Simulation summary

When the hydrogen interstitial (H_i) in the vicinity of the monolayer WSe<sub>2</sub>/a-HfO<sub>2</sub> interface (0.4 Å into the monolayer WSe2 from interface 1, bonded to 1 O at charge +1, bonded to 1 Hf at charge -1) is calculated with HSE06+D3(BJ) (remark: one site in one model; shallow levels aren't counted; its depth differs with its charge), the lowest-energy charge state when the Fermi level lies at the monolayer WSe<sub>2</sub> valence-band edge is 1 e and the lowest-energy charge state when the Fermi level is at the conduction band edge of the WSe<sub>2</sub> monolayer is -1 e.